At the DFT-PBE level, GeSi2O6 (space group C222) (+3% uniaxial strain along [010], other dimensions held) (remark: doubtful) shows a hole conductivity effective mass (directional harmonic mean) of 3.106 mₑ and an energy difference ΔE with respect to the unstrained lattice of 5.637 meV per atom.

At the LDA (VWN) level, an isolated sheet of Mo$_2$SSe$_3$ shows a hole conductivity effective mass (directional harmonic mean) of 0.623 mₑ.

According to MS2, BaCaTi$_2$O$_6$ (space group P4mm) (+1.5% (001) biaxial strain) has a hole conductivity effective mass (directional harmonic mean) of 1.528 mₑ.

According to DFT-PBE, Pb$_2$MgF$_6$ (space group P-3m1) has a hole conductivity effective mass (directional harmonic mean) of 5.095 mₑ.

At the DFT-PBEsol level, In$_5$Al$_3$P$_4$As$_4$ (space group Cm) shows a hole conductivity effective mass (directional harmonic mean) of 0.144 mₑ, a G$_H$ of 33.51 GPa, a Young's modulus (Voigt–Reuss–Hill average) of 86.14 GPa, an isotropic Poisson ratio (VRH) of 0.285 and a theoretical Vickers hardness (H$_v$, empirical model) of 5.060 GPa.

Measurements on Se (P3121) find a hole mass of 1.4 m_e (trigonal, density-of-states), a shear modulus of 9.2 GPa (trigonal, isotropic value for single-crystal data), a Young's modulus of 24 GPa, a C11 of 18.7 GPa (hexagonal, single crystal, 300 K) and a C12 of 7.1 GPa (hexagonal, single crystal, 300 K). At the r2SCAN+D3(BJ)-ATM level, elemental selenium (space group P3$_1$21) (remark: doubtful: it relaxed to a cell whose proportions differ from the given one's by over 8%) shows a hole conductivity effective mass (directional harmonic mean) of 0.413 mₑ, a G$_H$ of 10.15 GPa, a Young's modulus (Voigt–Reuss–Hill average) of 25.71 GPa, a stiffness matrix element C11 of 19.31 GPa and a stiffness matrix element C12 of 7.31 GPa.

At the DFT-PBE level, ZrSiN$_2$O (space group Cc) (constrained to the GeSiN$_2$O lattice) shows a hole conductivity effective mass (directional harmonic mean) of 1.150 mₑ.

At the DFT-PBE level, BiIn$_2$GaO$_6$ (space group R3) shows a hole conductivity effective mass (directional harmonic mean) of 1.998 mₑ.